[r2SCAN with HSE06's shift] glassy SiAlOxNy (Si:Al = 72:28, O:N = 76:24) (remark: a learned potential made the glass): calculated Tauc gap energy ET = 5.70 eV, refractive index n at λ = 633 nm = 1.654
[r2SCAN with HSE06's shift] melt-quenched amorphous NbSiOx (Nb:Si = 68:32) (remark: a learned potential made the glass): calculated Tauc gap energy ET = 4.38 eV, refractive index n at λ = 633 nm = 1.935
[r2SCAN with HSE06's shift] glassy Al0.59Mg0.34Ta0.07O1.4 (remark: a learned potential made the glass): calculated Tauc gap energy ET = 5.45 eV, refractive index n at λ = 633 nm = 1.711
[r2SCAN with HSE06's shift] amorphous Sn52Zn25Al13W10 oxide (remark: a learned potential made the glass): calculated Tauc gap energy ET = 3.12 eV, refractive index n at λ = 633 nm = 2.018
[r2SCAN with HSE06's shift] glassy Bi0.57Nb0.25Ge0.13Al0.05O1.815 (remark: a learned potential made the glass): calculated Tauc gap energy ET = 3.90 eV, refractive index n at λ = 633 nm = 2.284
[r2SCAN with HSE06's shift] amorphous Si52Na31Al17 oxide (remark: a learned potential made the glass): calculated Tauc gap energy ET = 5.97 eV, refractive index n at λ = 633 nm = 1.490
[r2SCAN with HSE06's shift] glassy Ta0.47Hf0.3Ti0.12Zr0.11O2.235 (remark: a learned potential made the glass): calculated Tauc gap energy ET = 4.57 eV, refractive index n at λ = 633 nm = 2.101
[r2SCAN with HSE06's shift] glassy SiBaZrOxNy (Si:Ba:Zr = 52:35:13, O:N = 86:14) (remark: a learned potential made the glass): calculated Tauc gap energy ET = 4.49 eV, refractive index n at λ = 633 nm = 1.779
[r2SCAN with HSE06's shift] glassy LaZrOxNy (La:Zr = 68:32, O:N = 76:24) (remark: a learned potential made the glass): calculated Tauc gap energy ET = 3.35 eV, refractive index n at λ = 633 nm = 2.293
[r2SCAN with HSE06's shift] glassy Zr0.59Ta0.34Ti0.07O2.17 (remark: a learned potential made the glass): calculated Tauc gap energy ET = 4.48 eV, refractive index n at λ = 633 nm = 2.192
[r2SCAN with HSE06's shift] glassy AlZrYLaOxNy (Al:Zr:Y:La = 59:26:10:5, O:N = 54:46) (remark: a learned potential made the glass): calculated Tauc gap energy ET = 3.77 eV, refractive index n at λ = 633 nm = 2.147
[r2SCAN with HSE06's shift] glassy Al0.63Zr0.25Si0.12O1.685 (remark: a learned potential made the glass): calculated Tauc gap energy ET = 5.55 eV, refractive index n at λ = 633 nm = 1.797
[r2SCAN with HSE06's shift] amorphous Si74Al26 oxynitride with 14% N (remark: a learned potential made the glass): calculated Tauc gap energy ET = 6.09 eV, refractive index n at λ = 633 nm = 1.548
[r2SCAN with HSE06's shift] glassy Al0.37Sc0.34Hf0.29O1.645 (remark: a learned potential made the glass): calculated Tauc gap energy ET = 5.67 eV, refractive index n at λ = 633 nm = 1.958
[r2SCAN with HSE06's shift] glassy Ge32Sb20Te48 (remark: a learned potential made the glass; this method failed a lab check: Tauc gap, between like materials): calculated Tauc gap energy ET = 0.454 eV
[r2SCAN with HSE06's shift] glassy Sn0.62Si0.26Zn0.12O1.88 (remark: a learned potential made the glass): calculated Tauc gap energy ET = 2.78 eV, refractive index n at λ = 633 nm = 1.905
[r2SCAN with HSE06's shift] glassy Ti0.5Si0.37Y0.13O1.935 (remark: a learned potential made the glass): calculated Tauc gap energy ET = 4.27 eV, refractive index n at λ = 633 nm = 1.989
[r2SCAN with HSE06's shift] glassy Si0.52Zn0.22Ca0.16P0.1O1.67 (remark: a learned potential made the glass): calculated Tauc gap energy ET = 5.50 eV, refractive index n at λ = 633 nm = 1.589
[r2SCAN with HSE06's shift] glassy HfZrMgOxNy (Hf:Zr:Mg = 80:11:9, O:N = 65:35) (remark: a learned potential made the glass): calculated Tauc gap energy ET = 3.49 eV, refractive index n at λ = 633 nm = 2.345
[r2SCAN with HSE06's shift] glassy Ta0.66Hf0.19Nb0.15O2.405 (remark: a learned potential made the glass): calculated Tauc gap energy ET = 4.68 eV, refractive index n at λ = 633 nm = 2.084
[r2SCAN with HSE06's shift] amorphous Sn64Al22Si9Zr5 oxide (remark: a learned potential made the glass): calculated Tauc gap energy ET = 3.02 eV, refractive index n at λ = 633 nm = 1.965
[r2SCAN with HSE06's shift] glassy In0.6W0.2Ga0.11Al0.09O1.8 (remark: a learned potential made the glass): calculated Tauc gap energy ET = 3.60 eV, refractive index n at λ = 633 nm = 2.028
[r2SCAN with HSE06's shift] glassy SiAlOxNy (Si:Al = 70:30, O:N = 69:31) (remark: a learned potential made the glass): calculated Tauc gap energy ET = 5.64 eV, refractive index n at λ = 633 nm = 1.718
[r2SCAN with HSE06's shift] amorphous Zr65Nb35 oxide (remark: a learned potential made the glass): calculated Tauc gap energy ET = 4.44 eV, refractive index n at λ = 633 nm = 2.168